Simulation summary

formula  symmetry  case  theory  remark  result
tBuNH2 adsorbed on Si(100)-(2×1), with one Cl on each dimer atom  -  coverage 0.85 per nm², reacted: its N on 1 Si, Cl came loose from the slab, and in the surface 1 Si-Cl bond opened  rev-vdW-DF2//r2SCAN+rVV10  not checked against measurements; other products may be lower  reactive adsorption energy from the gas (negative if exothermic) -0.34 eV
C₂H₄ on amorphous SiO₂ with 4.1 Si-CH₃ groups/nm²  -  intact molecule, surface coverage 0.69 nm^-2  RPBE-D3//r2SCAN+rVV10  not checked against measurements; one small patch, and a learned potential made the glass; at best metastable, as a reacted form is lower in r2SCAN+rVV10  adsorption energy E_ads (negative = exothermic) -0.35 eV
A-La₂O₃  -  Ce substituting for La  r²SCAN  the spin is unsure; this charge state isn't settled  μ_Ce in the PAW sphere at defect charge state q = -1 1.06 μB
the aqueous cleavage of the Si-O bond of Si(OH)3-OSiH3 (a cluster model of SiO2) by HF  -  6 further explicit waters, etchant at 1 mol/L, associative path  ωB97M-V/C-PCM//B3LYP-D4  this method missed its lab check; the change with temperature is unreliable  log10 of the per-bond transition state theory rate in s⁻¹ at 80 °C in 1 M etchant 1.0
gas-phase dissociative ionization e⁻ + Ni(CO)3(thf) → Ni(CO)3⁺ + THF + 2 e⁻  -  thf: tetrahydrofuran  B2GP-PLYP-D3(BJ)//ωB97X-D3(BJ)  not checked against measurements; the double hybrid and the other functionals disagree  thermochemical threshold at 0 K 10.35 eV
reaction HCl* → Cl* + H* on Si-terminated TiSi(210) (axes b < c < a)  -  -  RPBE//rev-vdW-DF2  the saddle is mainly another motion than the bond's breaking  activation energy (Ea) relative to the adsorbed reactant state 0.00 eV; TS energy vs. gas-phase reactant -0.07 eV
β-Ga₂O₃  -  defect pair of a native O interstitial and a native O interstitial, charge +1, spin 1/2, about C1 symmetry, nucleus: Ga with 6 O at 1.92 to 2.08 Å, 2.94 Å from the atom with the most spin  DD-PBE0 on HSE06 geometries  this charge is never the stable one  nuclear quadrupole coupling constant (NQCC) of gallium-69 -12.9 MHz; Voronoi spin population of the atom -0.002 electrons
ZnF2(110)  -  reaction Zn* + 2 F* + 2 Ga(NMe2)3(g) → Zn vacancy + Zn(NMe2)2(g) + 2 GaF(NMe2)2(g) at a top Zn atom (originally bonded to 5 F), 1.65 nm² cell  RPBE//r2SCAN+rVV10  r2SCAN+rVV10 missed its lab check on which materials etch  overall reaction energy, normalised to the number of atoms removed 1.36 eV
AlH3F adsorbed on W(110)  -  -  RPBE//rev-vdW-DF2  the same calculation in rev-vdW-DF2 missed its lab check  formation energy, ΔE_form, using solid Al, HF gas and H₂ gas as references -3.69 eV
4H-SiC  -  defect pair of O at an interstitial site and As substituting for Si, 4H polytype, charge 0, spin 1/2, on the quasi-cubic site of Si, about C1 symmetry, nucleus: O with 1 C at 1.38 Å and 2 Si at 1.63 to 2.06 Å, part of the defect, 1.63 Å from the atom with the most spin  r2SCAN on HSE06 geometries  this charge is never the stable one; probably depends on the cell's size  ¹⁷O nuclear quadrupole coupling e²Qq/h -9.05 MHz; Voronoi spin population of the atom 0.010 electrons
amorphous 4:2:3 indium-gallium-zinc oxide  -  Zn atom (bonded to 4 O; 3.42 Å from the defect) at interstitial H (charge -1; as a hydroxyl; nearest metals In at 2.4 Å, In at 2.5 Å, Ga at 2.9 Å, Ga at 2.9 Å and In at 3.1 Å)  r²SCAN  not checked against measurements; a learned potential made the glass; it may ionize in a larger cell; metals trap two of the electrons, and in HSE06 such forms are almost never as stable as charge +1; includes a lasting rearrangement of the glass; without the cell's charged background, about 0.2 eV higher per unit of positive charge; with the core hole its sign may differ  Zn 1s binding energy shift in the initial-state approximation, relative to the Zn mean in the pristine film 0.34 eV; initial-state chemical shift of the Zn 1s XPS binding energy from the same atom's defect-free value 0.15 eV
ZrO2  P42/nmc  interstitial Mo  G₀W₀@r2SCAN + r2SCAN relaxation energies  a lower state may be missing; less sure for a partly filled d or f shell; an unsure finite-size correction; the host's gap may be too narrow; not converged with the cell's size; not checked against measurements  charge-state transition level (+3/+2) referenced to the VBM 2.63 eV